RPBE run on the superlattice extrinsic stacking fault on (1 1 1) with displacement vector 1/3[-1 -1 2] on each of two planes in L12 Al3Sc (remark: not checked against measurements) finished: stacking fault energy = 0.127 J/m²
DFT-r2SCAN run on titanium mononitride (Fm-3m), S_i, minimum-energy configuration, S_N plus kicked-out N, S coordination 6 Ti + 6 N, off-lattice host N finished: vibrational energy ħω of S in the fixed host (lowest of three modes) = 47 meV, vibrational energy ħω of S in the fixed host (middle of three modes) = 53 meV, vibrational energy ħω of S in the fixed host (highest of three modes) = 55 meV
r²SCAN+rVV10 run on Al(CH3)3 on a clean IrO2(110) slab, molecular adsorption, coverage 0.83 nm⁻² (remark: the thin slab distorts; at best metastable, as a reacted form is lower in r2SCAN+rVV10) finished: shortest bond from adsorbate C to surface Ir = 2.41 Å, shortest bond from adsorbate H to surface Ir = 1.96 Å, largest change in C-H bond length on adsorption = 0.037 Å, largest change in Al-C bond length on adsorption = -0.023 Å
r²SCAN+rVV10 run on hydroxyl-covered (0001) face of alpha-Al2O3 with 15.3 bridged OH groups/nm², gain peak (mostly the O-H stretch of weakly hydrogen-bonded OH bonded to two Al) in the infrared difference spectrum (after less before, reacting groups only, field normal to the surface, 20 cm-1 line width) of the step O-H* + HfCl4 → O-HfCl3* + HCl, cell area 1.4 nm² (remark: such values missed their lab check in r2SCAN+rVV10; the product may have lower forms) finished: harmonic wavenumber = 3734 cm-1
LDA on r²SCAN geometries run on tantalum metal (Im-3m), slip by [001] on (100) (remark: not checked against measurements) finished: unstable stacking fault energy (relaxed only along the normal) = 2500 mJ/m²
DFT-r2SCAN run on interstitial H in a non-crystalline In-Ga-Zn mixed oxide (In:Ga:Zn = 1:3:6 by moles of metal), 154-atom supercell, sample 2 (remark: a learned potential made the glass; not checked against measurements; the RPA puts such levels lower in energy) finished: transition level below conduction band (+1/-1, between each charge's most stable site, counting only the hydride at -1) = -0.86 eV, transition level below conduction band (+1/-1, between each charge's most stable site) = -0.64 eV
DFT-PBEsol run on cubic boron monoarsenide (F-43m), Fe_i, neutral charge state, spin magnetic moment 2 μB (remark: from a small supercell, whose images affect the defect strongly) finished: on-site force constant of Fe (in any direction) = 10.0 eV/Å²
ωB97X-D3(BJ) run on gaseous GaH2(SiMe3), name: dihydrido(trimethylsilyl)gallium finished: Hirshfeld charge on the Ga atom = 0.30 e, Hirshfeld charge on each lone H on the central Ga = -0.14 e, Hirshfeld charge on the trimethylsilyl ligand = -0.01 e
PBEsol on r²SCAN+rVV10 geometries run on free-standing (101) slab of polar orthorhombic (Pca21) ZrO2 with 8 cation layers, c as the polar axis, uptake of 3 NH3 per surface in a 37 Å² cell (remark: not checked against measurements; it may have no barrier to the lower form; sensitive to the arrangement of H; only metastable) finished: vacuum level at the polarization's positive face minus that at its negative face = -1.73 eV
r²SCAN+rVV10 run on amorphous SiN:H containing 20 at.% hydrogen (modeled as Si44N62H26), one CH4 molecule, at one cell's bottleneck, in a ring of 9 Si and 9 N atoms, centred 1.23 Å from the nearest atom of the undisturbed glass, closest contact H to H 1.59 Å, at the transition state (remark: the glass is a bond-switching model) finished: harmonic wavenumber of the guest with the glass held still (highest mode) = 3490 cm-1, harmonic wavenumber of the guest with the glass held still (2nd highest mode) = 3240 cm-1, harmonic wavenumber of the guest with the glass held still (3rd highest mode) = 3200 cm-1, harmonic wavenumber of the guest with the glass held still (4th highest mode) = 3040 cm-1, harmonic wavenumber of the guest with the glass held still (5th highest mode) = 1580 cm-1, harmonic wavenumber of the guest with the glass held still (6th highest mode) = 1510 cm-1
rev-vdW-DF2//r²SCAN+rVV10 run on amorphous HfO2 with 6.7 OH per nm², bis(cyclopentadienyl)dimethylhafnium adsorbed on a full inhibitor layer of acetylacetone (enol) (bound by Hacac + OH* → C5H7O2* + H2O; 3.3 per nm²), 1.19 nm² cell (remark: not checked against measurements; one patch of a glass that a learned potential made) finished: molecular adsorption energy (negative if bound) = -0.56 eV
r²SCAN+rVV10 run on otherwise H-covered Si(001)-2×1, gain peak (mostly the symmetric Ge-H stretch of GeH3 bonded to Si) in the infrared difference spectrum (after less before, reacting groups only, field normal to the surface, 20 cm-1 line width) of the step Ge2H6(g) → GeH3* + GeH3* (at the two atoms of one dimer (bare Si and bare Si)), 2.4 nm² cell (remark: the product may have lower forms) finished: harmonic wavenumber = 2121 cm-1
HSE06 (relaxed in HSE06) run on F_i in low-density a-InGaZnO4 (ρ = 4.75 g/cm³), site where it relaxes to a fluoride ion in the -1 charge state, F coordinated to Ga (2.06 Å) and In (2.18 Å), Fermi level at the CBM, relative to ½F2 (remark: a learned potential made the glass; not checked against measurements; one site in one model) finished: formation energy (charge -1) = -3.36 eV
DFT-PBEsol run on (Zn, Si) co-doped layered hexagonal AlN with 8.33% Zn and 8.33% Si on the cation sites, layers held flat, wz (0001) in-plane lattice, ε∥ = -1%, 1 SQS, Al40Zn4Si4N48 (remark: not checked against measurements) finished: lattice constant a = 3.078 Å, lattice constant c = 4.538 Å
transition-state theory on HSE06-D3(BJ)//r²SCAN+rVV10 run on methylated amorphous SiO2 (a model of SiOCH), with 2.8 Si-CH3 and 1.4 OH per nm², reaction [C4H9O3P]H* + Ru(EtCp)(dmpd) → [C4H9O3P]Ru(EtCp)* + Hdmpd (Ru(EtCp)(dmpd) = (2,4-dimethylpentadienyl)(ethylcyclopentadienyl)ruthenium) at a full inhibitor layer of butylphosphonic acid (bound by BuPO3H2 + OH* → PC4H10O3* + H2O; 0.7 per nm²), 1.45 nm² cell, gas at 10 Pa (remark: not checked against measurements; from a constrained structure, not a true saddle; one patch of a glass that a learned potential made; the slab may have a lower form; the top may be a constrained point on the way into the layer; with estimated vibrations) finished: log10 of the net rate per site in s⁻¹, ignoring competing reactions (150 °C) = -11.9, log10 of the net rate per site in s⁻¹, ignoring competing reactions (250 °C) = -9.9, log10 of the net rate per site in s⁻¹, ignoring competing reactions (350 °C) = -8.5
scalar-relativistic r²SCAN run on Mg–Cd pair (neutral atoms, isolated), energetically most favorable electronic state identified finished: highest occupied orbital energy (0.5 Å apart) = -6.44 eV, highest occupied orbital energy (0.6 Å apart) = -6.53 eV, highest occupied orbital energy (0.7 Å apart) = -5.58 eV, highest occupied orbital energy (0.8 Å apart) = -4.95 eV, highest occupied orbital energy (0.9 Å apart) = -5.30 eV, highest occupied orbital energy (1 Å apart) = -4.82 eV
scalar-relativistic MP2 run on Rh–Bi pair (neutral atoms, isolated), lowest state identified, spin-unrestricted SCF (remark: unlike r2SCAN's) finished: net number of unpaired spins (1.5 Å apart) = 0.00, net number of unpaired spins (2.4 Å apart) = 0.00
PBE0-D3(BJ)//ωB97X-D3(BJ) run on gaseous MoF5(NHtBu), name: (tert-butylamido)pentafluoromolybdenum (remark: not checked against measurements) finished: vertical ionization energy = 10.33 eV, vertical electron affinity = 2.78 eV, adiabatic electron affinity = 3.42 eV, anion vertical detachment energy = 3.81 eV
r²SCAN+rVV10 run on fluorinated m-ZrO2(-111) with 18.0 F/nm², reaction Zr(acac)2* + F* + Hacac(g) → Zr(acac)3* + HF(g) at a top Zr atom (originally bonded to already come out onto the surface, 6.4 Å from its site, and has 6 F), reconstructed surface, 1.33 nm² cell (remark: not checked against measurements; crowded by its periodic images; includes a rearrangement of the surface; the surface has many rebuilt forms, and lower ones may exist; the surface is metastable, as it has a lower form) finished: reaction energy of the ligand's uptake = 0.04 eV
PBE0-D3(BJ)//ωB97X-D3(BJ) (ωB97X-V for some structures) run on the gas-phase protolysis Ni(acac)2 + HCl → Ni(acac)Cl + Hacac, Hacac: acetylacetone (enol), acac: acetylacetonate (remark: the same calculation in ωB97M-V missed its lab check on activation energies; the saddle lies below the separated products; a ground state's spin is unsure) finished: activation enthalpy at 298 K (from separated reactants, triplet path) = -20.5 kJ/mol
r²SCAN on r²SCAN+rVV10 geometries run on clean Ir(111), surface Ir atom (bonded to 9 Ir, and to C of the adsorbate; 0.1 Å above the adsorbate-free surface's top heavy atom; one of 2 alike) beside reacted InMe3 (split into CH3In (on Ir) and 2 × CH3 (on Ir)), surface coverage 0.98 nm⁻² (remark: other products may be lower) finished: Bader charge of Ir (ground state) = 0.08 e, Bader charge of Ir (with the core hole, counting its charge) = -0.10 e
PBE0-D3(BJ) run on gas-phase reaction NbCl5(PMe3) → NbCl5 + PMe3 finished: Nb-P distance to the leaving ligand in the reactant = 2.696 Å, total Wiberg-Mayer bond order to the leaving ligand = 0.48, relaxed force constant of the bond that breaks = 108 N/m, Bader charge on the leaving ligand in the reactant = 0.25 e, electronic dissociation energy to unrelaxed fragments = 186 kJ/mol
ωB97M-V/C-PCM//B3LYP-D4 run on aqueous cleavage of the Ge-F bond of Ge(OH)3-F by H2O2 (keeping its O-O bond), 3 extra explicit H2O, [etchant] = 1 M, associative pathway (remark: this method missed its lab check) finished: Gibbs energy of the reactant complex relative to the separated reactants (25 °C) = 17.3 kJ/mol, Gibbs energy of the first transition state relative to the separated reactants (Ge-O forms, 25 °C) = 26.5 kJ/mol, Gibbs energy of the first intermediate relative to the separated reactants (adduct, 25 °C) = 18.4 kJ/mol, Gibbs energy of the second intermediate relative to the separated reactants (adduct, 25 °C) = 26.4 kJ/mol, Gibbs energy of the third transition state relative to the separated reactants (Ge-F breaks and 2 H transfers, 25 °C) = 48.3 kJ/mol, Gibbs energy of the product complex relative to the separated reactants (25 °C) = 43.3 kJ/mol
HSE06 on r²SCAN geometries run on extra Cu atom in PSG with P:Si = 1:8, 0 charge state, average over supercells (remark: not checked against measurements; the glass is a bond-switching model) finished: barrier to migrate 10 Å from its lowest site = 1.14 eV